{"compound": "low-density a-InGaZnO4 (ρ = 4.75 g/cm³)", "system": "In atom (bonded to 5 O; 2.76 Å from the defect) at interstitial H (charge -1; as a hydroxyl; nearest metals In at 2.5 Å, Zn at 2.6 Å, In at 2.8 Å, Zn at 2.8 Å and Zn at 2.8 Å)", "method": "LAK on r²SCAN geometries", "remark": "such values missed their lab check, which had only other elements; a learned potential made the glass; metals trap two of the electrons, and in HSE06 such forms are almost never as stable as charge +1; includes a lasting rearrangement of the glass", "¹¹⁵In NQCC (C_Q) [MHz]": -204}